A Si atom (bonded to 1 H at 1.46 Å, 2 O at 1.62 to 1.65 Å and 1 N at 1.72 Å; bonded to the added H; 1.8 Å into the amorphous SiO2 from the interface at the Si face (0001) of 4H-SiC) at an O vacancy with added H (charge 0; spin moment 1 μB; 1.6 Å into the amorphous SiO2 from the interface at the Si face (0001) of 4H-SiC) in a stack of nitrided SiO2 on the (0001) and (000-1) faces of 4H-SiC was studied in r²SCAN ΔSCF on HSE06 geometries (remark: atoms' shifts narrowly missed their lab check; one small model of the interface; the mean of any spin-split line; a lower structure may be missing; the frozen core made Si's shifts 12% too large in test molecules; includes this model's interface dipole), where its Si 2p XPS chemical shift from the mean binding energy in the defect-free 4H-SiC interior equals 1.30 eV. A nitrogen–silicon defect pair (N_O–Si_Hf) in hafnium(IV) silicate (HfSiO4) in I41/amd (charge +3, atom: Si with 4 O at 1.65 to 1.98 Å and 1 N at 1.85 Å, part of the defect) was studied in PBEsol ΔSCF on r²SCAN geometries (remark: such values missed their lab check; the frozen core may make Si's shifts 10 to 20% too large), where its Si 2p core-electron binding energy shift (ΔCEBE) relative to the pristine lattice equals 2.41 eV. Mg on Si's site next to a vacancy of C in 4H-SiC in P63mc (4H polytype, charge -2, on the C site with 4 Si at 1.88 to 1.90 Å and the Si site with 4 C at 1.88 to 1.89 Å, atom: Si with 3 C at 1.90 to 1.93 Å, 1.9 Å from the defect) was studied in PBEsol ΔSCF on r²SCAN geometries (remark: such values missed their lab check; the frozen core may make Si's shifts 10 to 20% too large), where its ΔE_B(Si 2p) relative to the same site in the perfect lattice equals -1.83 eV and its ΔE_B(Si 2p) relative to the perfect-crystal Si site average equals -1.81 eV. A Si atom (bonded to 3 Si at 2.35 to 2.37 Å; 0.0 Å from the defect's centre; 0.6 Å into the Si0.75Ge0.25 from the interface) at a Si dangling bond (backed by three Si, a centre of the Pb family) (charge -1; 0.6 Å into the Si0.75Ge0.25 from the interface) in a stack of SiO2 on Si0.75Ge0.25(110) strained to Si was studied in HSE06 ΔSCF (remark: atoms' shifts narrowly missed their lab check; one small model of the interface; the frozen core made Si's shifts 12% too large in test molecules), where its ΔBE(Si 2p) vs. the interior average of defect-free Si0.75Ge0.25 equals -1.54 eV. A Si atom (bonded to 1 S at 2.18 Å and 3 Si at 2.33 to 2.41 Å; bonded to the added S; 0.8 Å into the Si from the interface) at a Si dangling bond (backed by three Si, a model of the Pb1 centre) with added S (charge +1; at the interface) in a stack of SiO2/Si(001) interface was studied in HSE06 ΔSCF (remark: atoms' shifts narrowly missed their lab check; one small model of the interface; the frozen core made Si's shifts 12% too large in test molecules), where its Si 2p BE shift vs. the same atom without the defect equals 0.68 eV. Within PBEsol ΔSCF on HSE06 geometries, a Si atom (bonded to 4 O at 1.59 to 1.77 Å; 2.9 Å from the defect's centre; 1.5 Å into the amorphous SiO2 from the Si/SiO2 interface at the channel's lower face) at an O vacancy (charge +2; 2.3 Å into the amorphous SiO2 from the SiO2/Hf0.5Zr0.5O2 interface nearest the channel's lower face) in a stack of Hf0.5Zr0.5O2/SiO2 on Si(001) (remark: atoms' shifts narrowly missed their lab check; one small model of the interface; includes a wider rearrangement of the stack; atoms move off their sites; the frozen core made Si's shifts 12% too large in test molecules) is found to have a Si 2p BE shift vs. the same atom without the defect of 0.44 eV, a Si 2p chemical shift due to initial-state effects, relative to the same atom in the defect-free system of 0.69 eV and a final-state (screening) contribution to the Si 2p binding energy shift relative to the same atom in the defect-free structure of -0.25 eV.